Calculated properties

Compound & Space group & Case & Theory & Remark & Calculated smallest direct gap [eV] & expt. \\
\hline
AlInN$_{2}$ & Pm & Pm order with 56% unlike pairs & PBE0@PBE & doubtful: the cells may differ in a second way, such as a distortion that only some of them made, so their differences needn't come from the stated change & 3.055 & Al0.5In0.5N (alloy, wurtzite, P63mc): optical gap 2.56 eV (film, sputtered on sapphire, degenerate n-type 10^20-10^21 cm-3, Burstein-Moss shifted) \\
B-α CsSnI$_{3}$ & - & +1.6% uniaxial strain along [001], other dimensions held & r2SCAN & - & 0.508 & - \\